DFT results

F on O's site in amorphous InGaZnO4 (cooled at 270 K/ps) (charge -1, as a fluoride ion, with two electrons trapped near it, with F bonded to In at 2.12 Å, In at 2.29 Å) was studied in r2SCAN meta-GGA (remark: a learned potential made the glass; in a larger cell the conduction band may take its electrons), where its ω_max of the defect (harmonic, host fixed) equals 382 cm⁻¹ and its atoms-in-molecules (AIM) charge on that fluorine atom equals -0.79 e.